molybdenite (molybdenum disulphide) (P63/mmc), molybdenum-site calcium | DFT-HSE06 (remark: this charge state isn't settled) | r_min(Ca–S), charge state q = -4: 2.57 angstrom | off-center distance of the Ca dopant, charge state -4: 0.02 angstrom
a-InGaZnO4 cooled at a rate of 3 × 10¹² K/s, Zn atom (bonded to 4 O; 3.51 Å from the defect) at an O vacancy holding one H (charge -1; as H on metal; the missing O was bonded to 2 In and 1 Zn; nearest metals Zn at 1.4 Å, Ga at 1.5 Å, In at 2.4 Å, Zn at 2.9 Å and Zn at 3.5 Å) | LAK on r2SCAN geometries (remark: such values missed their lab check; a learned potential made the glass; metals trap two of the electrons, and in HSE06 such forms are almost never as stable as charge +1) | ⁶⁷Zn quadrupolar coupling constant C_Q: 33.6 MHz
single hafnium atom substituted into the copper lattice 1.8 Å beneath the (100) face | rev-vdW-DF2 | vertical offset of Hf above the highest atoms of the clean substrate: -1.62 angstrom | Hf off-centering distance: 0.13 angstrom | minimum Hf–Cu interatomic distance: 2.59 angstrom | atoms-in-molecules (AIM) charge of hafnium: 1.36 e | largest atomic displacement in the host lattice: 0.23 angstrom
AlMe3 adsorbed on amorphous SiO2 with 4.1 F per nm², coverage 0.69 per nm², intact | rev-vdW-DF2//r2SCAN+rVV10 (remark: not checked against measurements; one small patch, and a learned potential made the glass; counts from the monomer, though the vapour can be largely dimers; the surface is metastable, as it has a lower form; at best metastable, as a reacted form is lower in r2SCAN+rVV10) | adsorption energy, negative when adsorption is favourable: -0.47 eV
O on N's site in a stack of monoclinic HfO2(001) between TaN(001) electrodes, in the electrode's outer plane at interface 1, at a site bonded to 5 Ta, 7.5×10¹³ per cm² | DFT-r2SCAN (remark: one site in one model; only its sign was checked against measurements) | change in n-type Schottky barrier height, ΔSBH_n (positive with rising EWF): -0.04 eV
As on the Si site at the (114)[1-10] symmetric tilt grain boundary in C11b WSi2, one Si atom replaced by solute per 0.82 nm² of GB, 3.5 Å from the boundary plane | DFT-r2SCAN (remark: not checked against measurements) | ΔE_seg from a substitutional site in bulk WSi2 (negative = attractive): -0.25 eV
the reaction IrCp(CO)2* + H* → Ir(CO)2* + CpH* on Ir(111) | r2SCAN+rVV10//rev-vdW-DF2 (remark: this method puts whole depositions too far uphill) | reaction energy with each species adsorbed separately: 0.22 eV
OH-terminated amorphous HfO2 (6.7 OH nm⁻²), reaction O-H* + Ru(tmm)(CO)3 → O-Ru(CO)3(tmm·H)* (Ru(tmm)(CO)3 = tricarbonyl(trimethylenemethane)ruthenium) at a full inhibitor layer of ethanol (bound by EtOH + OH* → C2H5O* + H2O; 5.9 per nm²), less one molecule per cell,, supercell area of 1.19 nm² | r2SCAN+rVV10 (remark: not checked against measurements; one patch of a glass that a learned potential made) | ΔE, separated reactants → adsorbed products: 1.21 eV
amorphous Si3N4 with 4.3 NH2 and 4.3 NH per nm², reaction [C11H19O2]* + Mo(CO)6 → [C11H19O2]Mo(CO)5* + CO at a full inhibitor layer of 2,2,6,6-tetramethyl-3,5-heptanedione (enol) (bound by Hthd + NH2* → C11H19O2* + NH3; 1.7 per nm²), 1.16 nm² cell, gas at 10 Pa | transition-state theory on rev-vdW-DF2//r2SCAN+rVV10 (remark: not checked against measurements; its edge-sharing tetrahedra may be unusually reactive; one patch of a glass that a learned potential made; the slab has a lower form; with estimated vibrations) | log10(r_net / s⁻¹) per site at 150 °C, competing reactions neglected: -20.9 | log10(r_net / s⁻¹) per site at 250 °C, competing reactions neglected: -17.0 | log10(r_net / s⁻¹) per site at 350 °C, competing reactions neglected: -14.3
gas-phase reaction WO2I2 → WOI2 + O | a collision-limit estimate on CCSD(T)//PBE0-D3(BJ) (remark: not checked against measurements) | log10 of an upper bound on the high-pressure rate constant in s⁻¹ at 200 °C: -56.3 | log10 of an upper bound on the high-pressure rate constant in s⁻¹ at 300 °C: -43.4 | log10 of an upper bound on the high-pressure rate constant in s⁻¹ at 400 °C: -34.3
amorphous In-Ga-Zn oxide (In:Ga:Zn = 5:1:6), O atom (bonded to 2 In and 2 Zn; 3.06 Å from the defect) at an O vacancy holding one H (charge +1; as H on metal; the missing O was bonded to 2 In and 2 Zn; nearest metals Zn at 2.0 Å, In at 2.3 Å, Zn at 2.4 Å, In at 2.5 Å and Zn at 2.9 Å) | DFT-r2SCAN (remark: not checked against measurements; a learned potential made the glass; without the cell's charged background, about 0.2 eV higher per unit of positive charge; with the core hole its sign may differ) | O 1s BE shift (initial state only) vs. mean O BE of the defect-free film: 0.29 eV | ΔEB(O 1s, initial state) with respect to the same site in the defect-free cell: 0.23 eV
reaction Ni(EtCp)* → Ni(cyclo[C(CHCH3)CHCHCHCH])* + H* on Ni(111) | harmonic transition-state theory on RPBE//rev-vdW-DF2 | lg(k_fwd/s⁻¹) at 200 °C: 2.5 | lg(k_fwd/s⁻¹) at 300 °C: 4.2 | lg(k_fwd/s⁻¹) at 400 °C: 5.5 | log10 of the backward rate constant in site⁻¹ s⁻¹ at 300 °C and unit coverages: 11.4
gaseous MoH⁻, quintet, anion of: molybdenum monohydride | ωB97M-V//ωB97X-D3(BJ) (remark: a ground state's spin is unsure) | electronic energy of the septet state with respect to the quintet state: 0.16 eV
hafnium (P63/mmc), vacancy-trapped hydrogen, nearest neighbors of H: 3 Hf | r2SCAN+rVV10 on rescaled r2SCAN geometries | Eb of interstitial H to the vacancy (no ZPE, Eb > 0 for attraction): 0.47 eV | trapping energy of interstitial hydrogen at the vacancy (positive if trapping is favourable, including r2SCAN zero-point energy): 0.50 eV
CCN on the Al/Co-terminated (110) surface of CoAl | optB88-vdW//rev-vdW-DF2 (remark: the same calculation in rev-vdW-DF2 missed its lab check) | energy of formation from CH4(g), NH3(g) and H2(g): 3.77 eV
free-standing (001) slab of tetragonal (P42/nmc) ZrO2 with 6 cation layers, 3.6 × 3.6 × 5.2 Å cell setting, surface peroxide formed by adding 1 O per face per 26 Å² cell | r2SCAN+rVV10 (remark: not checked against measurements) | mean bond length of surface oxygen with 2 cation neighbours: 2.01 angstrom | average Bader charge of 2-fold coordinated surface O: -1.22 e | mean bond length of surface oxygen with 4 cation neighbours: 2.23 angstrom | average Bader charge of 4-fold coordinated surface O: -1.33 e | mean bond length of peroxide O bound to 2 cations (at the surface): 2.22 Å | mean Bader charge of peroxide O bound to 2 cations (at the surface): -0.69 e